* Zn₄LaBa in P6/mmm, Ca on the Ba site, 25% Ca doping: DFT-HSE06 density of states within about 0.4 eV of the Fermi level 0.590 states/eV per atom
* AuCs₂H₅ in I4mm, (100) surface plane, film thickness 9.3 Å: WC computed band gap 1.65 eV
* GaAlBi2 in I-42d, (110) surface, 6.7 Å film: HSE12 electron affinity 4.16 eV
* MgC2 in P42/mnm, Br substituting for Mg, 1 in 16: DFT-HSE06 computed widest gap near the Fermi level 1.392 eV, computed gap between filled and empty levels 1.392 eV, net spin moment of the cell 1 μB, largest spin moment on one atom 0.330 μB
* Hf4TiMoSi4 in P4/m: PET-OMat-S (machine-learned potential) shear modulus (Hill average) 106.8 GPa, Young's modulus (Hill average) 261.6 GPa, elastic constant C11 301.6 GPa, elastic constant C12 94.02 GPa, elastic constant C13 100.8 GPa, elastic constant C33 240.2 GPa
* CdZnN₁₂ in P1: SOGGA electron effective mass 1.11 electron masses
* WNb₁₁ in Immm, (001) surface plane, film thickness 14.7 Å: DFT-r2SCAN mean distance to the nearest neighbour 2.765 Å, distance between the film's outermost nuclei 12.87 Å, shortest distance between two atoms 2.679 Å
* AlTiSiN in P63mc, (11-20) surface, 5.7 Å film: MACE-MPA-0 (machine-learned potential) (remark: doubtful: the cells may differ in a second way, such as a distortion that only some of them made, so their differences needn't come from the stated change) surface energy 0.97 J/m²
* Ag₂Cs₃Cl₃Br₂ in Fmmm, I on the Cl site (next to 6 Cs), 1/9 substitution: vdW-DF2 (remark: doubtful: it includes the strain energy of another functional's geometry) substitution energy 0.59 eV
* In₂Ir in Fm3̄m, (110) surface plane, film thickness 11.2 Å: DFT-HSE06 computed band gap 0.00 eV
* LiCrS2 in C2/m: DFT-PBEsol lattice constant a 5.819 Å, lattice constant b 3.442 Å, lattice constant c 5.959 Å
* InAg₂Sr₂ in C2/c, (010) surface plane, film thickness 12.2 Å: HSE12s density of states within about 0.2 eV of the Fermi level 0.645 states/eV per atom